DFT results

HSE06 on r2SCAN+rVV10 geometries run on monoclinic (P21/c) HfO2 with Sn on 3.12% of the cation sites, stress-free, one quasi-random Hf31SnO64 cell (remark: not checked against measurements) finished: HOMO energy relative to the polar Pca2_1 phase, anion-aligned = 0.05 eV, E_CBM − E_CBM(polar Pca21 phase), aligned at the anions = -0.11 eV
r2SCAN + Boltzmann transport with a constant relaxation time run on orthorhombic calcium platinum phosphide (CaPtP) (No. 26), geometry optimized at the r²SCAN level, axis convention a < c < b (remark: this method missed its lab check on Hall coefficients for a constant mean free path; its Fermi surface is small, so slight doping could change this greatly; it has a gap, or nearly one, in some functional, so may be no metal; a component's sign depends on the scattering that is assumed; so anisotropic that a polycrystal's value can lie far from the mean) finished: ordinary low-field Hall coefficient R_H for B ∥ a at 295 K (negative for electrons) = 436 ×10⁻¹⁰ m³/C, low-field Hall coefficient R_0 for H ∥ b at T = 295 K = 300 ×10⁻¹⁰ m³/C, ordinary weak-field Hall coefficient at 295 K with the field along the c axis (negative for electron-like carriers) = 1.78 ×10⁻¹⁰ m³/C, ordinary Hall effect (OHE) coefficient averaged over orientations at 295 K (weak field, negative for electrons) = 246 ×10⁻¹⁰ m³/C
PBE0-D3(BJ) on r2SCAN+rVV10 geometries run on a-ZrO2, reaction Zr-O + H2O → Zr-OH + H-O of one molecule with one Zr-O bond, averaged over 3 representative bonds (remark: barely checked against measurements; a learned potential made the glass; probably about 0.2 eV too low, to judge by coupled cluster on molecules; the search is unsure in glasses with a metal; at some sites the attacked bond doesn't fully break) finished: saddle-point energy (isolated molecule + pristine glass taken as zero) = 1.59 eV
rev-vdW-DF2//r2SCAN+rVV10 run on bare (100) face of copper, reaction H2 → H* + H*, in-plane cell area 1.01 nm² (remark: r2SCAN+rVV10 missed its lab check on barriers) finished: energy barrier with respect to the adsorbed state = 0.39 eV, apparent barrier (transition state vs. separated reactants) = 0.44 eV
r2SCAN+rVV10//rev-vdW-DF2 run on dissociation of adsorbed C2 into 2 C adatoms on Ru(10-11) (remark: the same calculation in rev-vdW-DF2 missed its lab check) finished: E_TS − E_IS, with the adsorbed reactant as initial state = 0.56 eV
ωB97M-V/C-PCM//B3LYP-D4 run on aqueous-phase scission of the germanium–oxygen bond in Ge(OH)3-OGeH3 (a molecular model for GeO2) by the F⁻ ion, 3 additional explicit waters, etchant concentration 1 mol/L, associative mechanism, alternative to the lowest-energy path located (remark: this method missed its lab check) finished: maximum Gibbs energy rise from the reactants or any minimum to a later transition state at 25 °C = 71.5 kJ/mol
r2SCAN+rVV10 run on O2 adsorbed on an isolated graphene sheet, coverage 0.77 × 10¹⁴ cm⁻², molecular state (remark: not checked against measurements) finished: E_ad (negative values indicate attraction to the surface) = -0.12 eV
r2SCAN+rVV10 run on K single atom on pristine 1H-phase WSe2 monolayer, free-standing (remark: not checked against measurements) finished: E_b for penetration through the sheet, from the landing site = 8.54 eV
DFT (LDA) run on Y/Ti co-doped HfO2 (6.25/3.12 cat.%, antipolar o-phase, Pbca) with 1.56% of its O sites vacant for charge balance, 0 GPa, Hf29Y2TiO63 quasirandom supercell, single configuration (remark: not checked against measurements) finished: shortest pseudocubic lattice parameter = 4.975 Å, intermediate pseudocubic lattice parameter = 5.004 Å, max(a_pc, b_pc, c_pc) = 5.184 Å
r2SCAN + T-matrix and Boltzmann transport run on 4H-SiC, Sb dopant on a C site, 4H, hex. C site, net charge +1, 1E+20 defects/cc, excl. free-carrier scattering (remark: this method missed its lab check on dopants that give free carriers; the defect's scattering is probably a little low) finished: mean phonon-defect scattering rate τ⁻¹ at 2 THz from the force-constant perturbation V_K alone = 0.088 ns⁻¹, mean phonon-defect scattering rate τ⁻¹ at 3 THz from the force-constant perturbation V_K alone = 0.46 ns⁻¹, mean phonon-defect scattering rate τ⁻¹ at 4 THz from the force-constant perturbation V_K alone = 1.6 ns⁻¹, mean phonon-defect scattering rate τ⁻¹ at 6 THz from the force-constant perturbation V_K alone = 13 ns⁻¹, mean phonon-defect scattering rate τ⁻¹ at 8 THz from the force-constant perturbation V_K alone = 160 ns⁻¹, mean phonon-defect scattering rate τ⁻¹ at 12 THz from the force-constant perturbation V_K alone = 89 ns⁻¹
DFT (r2SCAN) run on hexagonal La2O3 (P-3m1), F on O's site next to a vacancy of La, charge -2, on the O site with 4 La at 2.37 to 2.45 Å (remark: such values missed their lab check) finished: initial-state O 1s core-level binding energy shift relative to the pristine crystal for an atom 4.1 Å from the defect center = -0.17 eV, initial-state O 1s core-level binding energy shift relative to the pristine crystal for an atom 4.2 Å from the defect center = -0.49 eV
ωB97X-D3(BJ) run on gaseous MnI2⁺, quintet, cation of: manganese diiodide finished: Hirshfeld charge of the manganese atom = 0.69 e, net charge on each I atom from Hirshfeld population analysis = 0.16 e, unpaired spin population on manganese from Hirshfeld analysis = 4.63, integrated spin density on each I atom (Hirshfeld partitioning) = -0.32
DFT (r2SCAN) run on low-density a-InGaZnO4 (ρ = 4.75 g/cm³), O atom (neighbours Zn at 1.90 Å (which has 4 O), In at 2.03 Å (4 O), In at 2.05 Å (5 O); 2.44 Å from the defect) at an O vacancy (charge +1; the missing O was bonded to 3 In; nearest metals In at 2.2 Å, In at 2.3 Å, In at 3.0 Å, Zn at 3.2 Å and In at 3.7 Å) (remark: a learned potential made the glass; this form is never the stable one in HSE06) finished: atomic s spin population ρ_s in the PAW sphere = 0.008 electrons, p-orbital spin population in the atom's PAW sphere = 0.038 electrons
r2SCAN+rVV10 run on 180° domain wall on (21-30) in wurtzite-type ZnO containing an O vacancy, IDB*, kink density 1 per 2.5 cells, wall displacement via kink migration, charge 0, wall coverage one defect per 89 Å² (remark: not checked against measurements) finished: binding energy of the defect to the domain wall, positive for attraction = 0.102 eV, abs(ΔE) between the two domains = 0.000 eV
DLPNO-CCSD(T)/CBS//B3LYP-D4 plus ωB97M-V/SMD solvation run on wet-etch step in which HF in water breaks the Si-O bond of the SiO2 cluster model Si(OH)2F-OSi(OH)3, 3 extra explicit H2O, [etchant] = 1 M, associative pathway (remark: this method missed its lab check) finished: maximum Gibbs energy rise from the reactants or any minimum to a later transition state at 25 °C = 47.8 kJ/mol, lg(k/s⁻¹) per bond from Eyring theory at 25 °C and c(etchant) = 1 mol/L = 4.4
transition-state theory on r2SCAN+rVV10 run on B- and P-doped silica glass with B:P:Si = 3:2:14 (simulated as Si28B6P4O75), one CO2 molecule (remark: not checked against measurements; the glass is a bond-switching model; may hold only below about 10^4 Pa; uncertain by an order of magnitude or more; a real film may be far more permeable) finished: log₁₀[P/(mol m⁻¹ s⁻¹ Pa⁻¹)] for the dilute gas at 25 °C, 5-cell median = -29.6
HISS + transition-state theory with a kT/h prefactor run on SiO2/Si0.75Ge0.25(001) strained to Si, Si dangling bond (backed by two Si and one Ge, a model of the Pb1 centre) near the interface, 1.0 Å into the Si0.75Ge0.25 from interface 1, total charge -1, reaction: Si-H + H in a bond of the channel → bare Si + H2 (remark: one path at one site in one model; the bonds that change differ from those named; the reactants have a lower arrangement; the same calculation in HSE06 missed its lab check) finished: log10 of the zero-point-energy-corrected forward reaction frequency in Hz (s⁻¹) at 125 °C = -3.7, log10 of the zero-point-energy-corrected forward reaction frequency in Hz (s⁻¹) at 400 °C = 3.3
PBE0-D3(BJ) run on gas-phase reaction Ti(CF3)Cl3 → TiCl3 + CF3 finished: ΔH_diss(298 K) of the bond = 176.8 kJ/mol, entropy change of the reaction at 298 K and 1 bar = 175 J/(mol K)
LAK on r2SCAN geometries run on amorphous multicomponent oxide with In, Ga and Zn cations in a mole ratio of 1:2:1, O atom (bonded to 1 In and 2 Ga; 3.64 Å from the defect) (the lower in coupling of 2 such) at interstitial H (charge -1; as a hydroxyl; nearest metals Ga at 2.5 Å, Ga at 2.6 Å, Zn at 2.6 Å, In at 2.8 Å and Ga at 2.8 Å) (remark: such values missed their lab check; a learned potential made the glass; it may ionize in a larger cell; metals trap two of the electrons, and in HSE06 such forms are almost never as stable as charge +1; the sign means little, as η is near 1) finished: ¹⁷O NMR quadrupolar coupling parameter C_Q = 3.26 MHz
transition-state theory on optB88-vdW//r2SCAN+rVV10 run on bare (110) face of tungsten, dichlorodimethylsilane adsorbed, 1.13 nm² supercell, gas pressure 10 Pa (remark: not checked against measurements) finished: log10 θ_mol,eq (fractional, non-reactive) at 250 °C = -5.9
PBEsol on r2SCAN+rVV10 geometries run on V_O at the 180° (110) domain wall in orthorhombic Pca2_1 Hf0.5Zr0.5O2, with the tetragonal pattern reversed and the polar layers in register, cations ordered in planes that alternate along c, charge 0, defect at (0.25, 0.75, 0.25) of the non-polar parent's cell, 3-fold O site, one defect per 74 Å² of wall (remark: not checked against measurements) finished: binding energy of the defect to the domain wall, positive for attraction = 0.287 eV, abs(ΔE) between the two domains = 0.001 eV
r2SCAN+rVV10 run on bare TiN(100), reaction MoCl5 → MoCl4* + Cl* at a full inhibitor layer of hexanethiol (bound by HexSH → C6H13S* + ½ H2; 5.6 per nm²), less one molecule per cell,, 1.78 nm² cell (remark: not checked against measurements; from a constrained structure, not a true saddle; the inhibitors move aside, over an unknown barrier; the top may be a constrained point on the way into the layer) finished: apparent barrier (transition state vs. separated reactants) = -0.93 eV, increase in TS energy caused by the inhibitor, relative to the uninhibited surface, each at its best site = 4.70 eV
harmonic transition-state theory on rev-vdW-DF2 run on cyclo[C(CH2CH3)(SiCl3)CHCHCHCH](ad) → C2H5C5H4(ad) + SiCl3(ad) reaction on the Ni termination of δ-Ni2Si(100) (unit cell with b < a < c) (remark: this method missed its lab check on barriers; only an estimate, as no saddle converged) finished: decadic logarithm of the forward rate coefficient in s⁻¹ at 200 °C = -3.2, decadic logarithm of the forward rate coefficient in s⁻¹ at 300 °C = -0.1, decadic logarithm of the forward rate coefficient in s⁻¹ at 400 °C = 2.1, 300 °C reverse rate constant per site at unit coverages, log10(k/s⁻¹) = -12.0, log10 of the reactive uptake coefficient per gas-surface collision at T = 300 °C = -2.1
scalar-relativistic r2SCAN run on pair of neutral Al and Nb atoms in vacuum, energetically most favorable electronic state identified finished: ε_HOMO(R = 1.1 Å) = -3.99 eV, ε_HOMO(R = 1.2 Å) = -3.66 eV, ε_HOMO(R = 1.3 Å) = -3.41 eV, ε_HOMO(R = 1.4 Å) = -3.66 eV, ε_HOMO(R = 1.5 Å) = -3.77 eV, ε_HOMO(R = 1.6 Å) = -3.89 eV
PBEsol ΔSCF on r2SCAN+rVV10 geometries run on clean (-111)-oriented monoclinic HfO2 surface, surface O atom (bonded to 2 Hf, and to Si of the adsorbate; 0.1 Å above the adsorbate-free surface's top heavy atom) beside reacted Si2H6 (split into SiH3 (on O) and SiH3 (on Hf)), adsorbed at an areal density of 0.76/nm² (remark: its lab check passed, but had no case like this; other products may be lower) finished: binding energy E_b of the oxygen 1s level with respect to the vacuum level of the surface without adsorbates (calibrated to one measured line) = 536.71 eV, ΔBE(O 1s) vs. the substrate peak = 1.06 eV
DFT (r2SCAN) run on amorphous multicomponent oxide with In, Ga and Zn cations in a mole ratio of 4:1:1, O atom (bonded to 3 In and 1 Ga; 3.48 Å from the defect) at interstitial H (charge +1; as a hydroxyl; nearest metals Zn at 2.5 Å, In at 2.6 Å, Ga at 2.6 Å, In at 2.7 Å and In at 3.0 Å) (remark: not checked against measurements; a learned potential made the glass; without the cell's charged background, about 0.2 eV higher per unit of positive charge; with the core hole its sign may differ) finished: initial-state ΔBE(O 1s) vs. the O mean in the defect-free film = -0.20 eV, ΔE_B(O 1s, initial state) with respect to the same site in the defect-free cell = -0.06 eV
transition-state theory on rev-vdW-DF2//r2SCAN+rVV10 run on amorphous SiO2 with 1.4 × 10¹⁴ free OH groups/cm², etch step (*O)2SiF2 + H2O(g) → (*O)SiF2(OH) + *OH (H2O breaking the Si-O back bond; once the site has reacted with 1 HF), reacting Si: initial d(Si-F) = 1.58, 1.58 Å, d(Si-O) = 1.59, 1.60 Å, 1.60 Å bond broken, 1.45 nm² supercell (remark: r2SCAN+rVV10 missed its lab check on barriers; one patch of a glass that a learned potential made; one site of one small amorphous model; the surface is metastable, as it has a lower form) finished: log₁₀[r(1 Torr, 25 °C)/s⁻¹] for reaction from the gas phase (r per free site) = -7.9, log₁₀[r(1 Torr, 250 °C)/s⁻¹] for reaction from the gas phase (r per free site) = -3.6, log₁₀[r(1 Torr, 600 °C)/s⁻¹] for reaction from the gas phase (r per free site) = -1.3, log10 of the rate constant in s⁻¹ for reaction from the adsorbed state at 25 °C = -3.1, log10 of the rate constant in s⁻¹ for reaction from the adsorbed state at 250 °C = 3.1, log10 of the rate constant in s⁻¹ for reaction from the adsorbed state at 600 °C = 6.4
rev-vdW-DF2 run on otherwise H-covered Si(001)-2×1, band of the umbrella of SiH3 bonded to Ge (one mode per cell) at the reacting site after the step SiH4(g) → SiH3* + H* (at the two atoms of one dimer (bare Ge and bare Ge)), 2.4 nm² cell (remark: not checked against measurements; the product may have lower forms) finished: surface-normal component of the infrared intensity per cell = 130 km/mol
r2SCAN + spin-orbit coupling run on orthorhombic yttrium platinum silicide (YPt2Si) (No. 62), crystal structure from r²SCAN, lattice constants ordered c < b < a finished: G/A (ballistic) across (111) = 0.285 ×10¹⁵ S/m²
DFT (r2SCAN) run on amorphous In-Ga-Zn oxide (In:Ga:Zn = 2:2:1), O atom (bonded to 4 In; 2.95 Å from the defect) at interstitial H (charge +1; as a hydroxyl; nearest metals In at 2.4 Å, In at 2.6 Å, Ga at 2.7 Å, In at 3.1 Å and In at 3.3 Å) (remark: such values missed their lab check; a learned potential made the glass; includes a lasting rearrangement of the glass) finished: ¹⁷O NMR quadrupolar coupling parameter C_Q = -2.07 MHz, quadrupolar asymmetry parameter η_Q = 0.12
B3LYP-D4/C-PCM with 12 explicit outer waters run on aqueous [Pt(OH)2(H2O)4]²⁺ ion, octahedral, S = 0 finished: average platinum–hydroxide bond distance = 1.982 Å, mean Pt–O(water) bond distance = 2.048 Å, average number of H-bonds donated to outer-shell waters = 10, avg. no. of H-bonds accepted from outer H₂O = 4.3
RPBE//rev-vdW-DF2 run on surface reaction CH3NCH2* → CH3NCH* + H* on the Al-terminated γ-TiAl(110) surface (remark: not checked against measurements) finished: ΔE_r (each adsorbed species calculated separately) = -0.34 eV